Calculated properties

- gas-phase reaction InMe2(OMe) → InMe2 + OMe: a collision-limit estimate on PBE0-D3(BJ) (remark: not checked against measurements) upper-limit estimate of log10(k∞ / s⁻¹) at T = 200 °C -15.5, upper-limit estimate of log10(k∞ / s⁻¹) at T = 300 °C -9.5, upper-limit estimate of log10(k∞ / s⁻¹) at T = 400 °C -5.3
- gas-phase reaction CdCl → Cd + Cl: a collision-limit estimate on ωB97M(2)//PBE0-D3(BJ) (remark: not checked against measurements) upper-limit estimate of log10(k∞ / s⁻¹) at T = 200 °C -6.8, upper-limit estimate of log10(k∞ / s⁻¹) at T = 300 °C -3.2, upper-limit estimate of log10(k∞ / s⁻¹) at T = 400 °C -0.6
- gas-phase reaction TiCl3(NSi2H6) → TiCl3 + NSi2H6, NSi2H6: disilylamido: a collision-limit estimate on r²SCAN-D4//PBE0-D3(BJ) (remark: not checked against measurements) upper-limit estimate of log10(k∞ / s⁻¹) at T = 200 °C -21.0, upper-limit estimate of log10(k∞ / s⁻¹) at T = 300 °C -14.0, upper-limit estimate of log10(k∞ / s⁻¹) at T = 400 °C -9.0
- gas-phase reaction SbI → Sb + I: a collision-limit estimate on PBE0-D3(BJ) (remark: not checked against measurements) upper-limit estimate of log10(k∞ / s⁻¹) at T = 200 °C -8.8, upper-limit estimate of log10(k∞ / s⁻¹) at T = 300 °C -4.8, upper-limit estimate of log10(k∞ / s⁻¹) at T = 400 °C -2.0
- gas-phase reaction [WBr5]2 → 2 WBr5: a collision-limit estimate on ωB97M-V//PBE0-D3(BJ) (remark: not checked against measurements; a ground state's spin is unsure; spin-orbit coupling is treated only roughly; at the collision or kT/h limit) upper-limit estimate of log10(k∞ / s⁻¹) at T = 200 °C 13.0, upper-limit estimate of log10(k∞ / s⁻¹) at T = 300 °C 13.1
- gas-phase reaction InMe2(OiPr) → InMe(OiPr) + Me: a collision-limit estimate on PBE0-D3(BJ) (remark: not checked against measurements) upper-limit estimate of log10(k∞ / s⁻¹) at T = 200 °C -9.7, upper-limit estimate of log10(k∞ / s⁻¹) at T = 300 °C -4.9, upper-limit estimate of log10(k∞ / s⁻¹) at T = 400 °C -1.6
- gas-phase reaction Hf(OMe)4 → Hf(OMe)3 + OMe: a collision-limit estimate on CCSD(T)//PBE0-D3(BJ) (remark: not checked against measurements) upper-limit estimate of log10(k∞ / s⁻¹) at T = 200 °C -33.7, upper-limit estimate of log10(k∞ / s⁻¹) at T = 300 °C -24.0, upper-limit estimate of log10(k∞ / s⁻¹) at T = 400 °C -17.2
- gas-phase reaction SnCl4(NH2Me) → SnCl4 + MeNH2: a collision-limit estimate on r²SCAN-D4//PBE0-D3(BJ) (remark: not checked against measurements) upper-limit estimate of log10(k∞ / s⁻¹) at T = 200 °C 8.8, upper-limit estimate of log10(k∞ / s⁻¹) at T = 300 °C 10.4, upper-limit estimate of log10(k∞ / s⁻¹) at T = 400 °C 11.4
- gas-phase reaction Sb(OEt)3 → Sb(OEt)2 + OEt: a collision-limit estimate on PBE0-D3(BJ) (remark: not checked against measurements) upper-limit estimate of log10(k∞ / s⁻¹) at T = 200 °C -13.2, upper-limit estimate of log10(k∞ / s⁻¹) at T = 300 °C -7.5, upper-limit estimate of log10(k∞ / s⁻¹) at T = 400 °C -3.4
- gas-phase reaction [BeMe2]2 → 2 BeMe2: a collision-limit estimate on ωB97M(2)//PBE0-D3(BJ) (remark: not checked against measurements) upper-limit estimate of log10(k∞ / s⁻¹) at T = 200 °C 10.8, upper-limit estimate of log10(k∞ / s⁻¹) at T = 300 °C 11.9, upper-limit estimate of log10(k∞ / s⁻¹) at T = 400 °C 12.7
- the gas-phase reaction Ir(EtCp)(chd) → Ir(chd) + EtCp, chd: 1,3-cyclohexadiene: a collision-limit estimate on CCSD(T)//PBE0-D3(BJ) (remark: not checked against measurements) upper-limit estimate of log10(k∞ / s⁻¹) at T = 200 °C -36.9, upper-limit estimate of log10(k∞ / s⁻¹) at T = 300 °C -26.8, upper-limit estimate of log10(k∞ / s⁻¹) at T = 400 °C -19.6
- gas-phase reaction [AlMe2F]2 → 2 AlMe2F: a collision-limit estimate on r²SCAN-D4//PBE0-D3(BJ) (remark: not checked against measurements) upper-limit estimate of log10(k∞ / s⁻¹) at T = 200 °C -0.2, upper-limit estimate of log10(k∞ / s⁻¹) at T = 300 °C 3.4, upper-limit estimate of log10(k∞ / s⁻¹) at T = 400 °C 5.9